Simulation summary

Be4HfZr (C2/m) | RPA@r²SCAN | energy of mixing from Be2Hf and Be2Zr in the P6/mmm structure: 0.369 meV/atom